Calculated properties

Q: What does DFT-r2SCAN give for the CaNaP(0001) surface (No. 189)?
A: The surface energy is 0.8 J/m2.

Q: What does DFT-r2SCAN give for the Mo4N3(110) surface (No. 44)?
A: The surface energy is 2.5 J/m2.

Q: What does DFT-r2SCAN give for the chalcopyrite CdGeAs2(110) surface?
A: The surface energy is 0.6 J/m2.

Task: estimate the r²SCAN+rVV10 result for the GeSe2(100) surface (No. 72).
Answer: surface energy 0.1 J/m2